Simulation summary

reaction chd* → cyclo[CH₂CHCHCHCHCH]* + H* on Mo(110) precovered with 1.8 CH₂CHCHCH₂ per nm², 1.12 nm² cell, chd: 1,3-cyclohexadiene | rev-vdW-DF2 (remark: the layer has a lower arrangement that the search missed) | C-H distance in the transition state (breaking bond) 1.50 Å | magnitude of the transition state's imaginary frequency (rigid slab) 955 cm-1 | net Bader charge on the adsorbate in the transition state -1.23 e | zero-point correction to the forward barrier -0.12 eV
reaction Ir(MeCp)(chd)* → Ir(cyclo[C(CH2)CHCHCHCH])(chd)* + H* on Ir(211) precovered with 7.7 NH per nm², 1.82 nm² cell, chd: 1,3-cyclohexadiene | rev-vdW-DF2 | C-H distance in the transition state (breaking bond) 1.31 Å | magnitude of the transition state's imaginary frequency (rigid slab) 377 cm-1 | net Bader charge on the adsorbate in the transition state 0.07 e | zero-point correction to the forward barrier -0.12 eV
bond-breaking step CH₃CH₂OH* → CH₂CH₂OH* + H* on fluorine-precovered rhodium (111), 9.9 F nm⁻², lateral cell area: 1.01 nm² | rev-vdW-DF2 | C-H distance in the transition state (breaking bond) 1.69 Å | magnitude of the transition state's imaginary frequency (rigid slab) 507 cm-1 | net Bader charge on the adsorbate in the transition state 0.32 e | zero-point correction to the forward barrier -0.16 eV
reaction Ru(CH2CHCHCH2)(PhEt)* → Ru(CH2CHCHCH)(PhEt)* + H* on Ru(10-15) precovered with 11.8 H per nm², 1.69 nm² cell, PhEt: ethylbenzene | rev-vdW-DF2 (remark: the barrier may be too low, as DFT didn't follow the whole path) | C-H distance in the transition state (breaking bond) 1.52 Å | magnitude of the transition state's imaginary frequency (rigid slab) 817 cm-1 | net Bader charge on the adsorbate in the transition state -0.32 e | zero-point correction to the forward barrier -0.10 eV
the reaction CH3NC* → CH2NC* + H* on Al/Ru-terminated RuAl(110) | rev-vdW-DF2 | C-H distance in the transition state (breaking bond) 1.75 Å | magnitude of the transition state's imaginary frequency (rigid slab) 479 cm-1 | net Bader charge on the adsorbate in the transition state -0.91 e | zero-point correction to the forward barrier -0.19 eV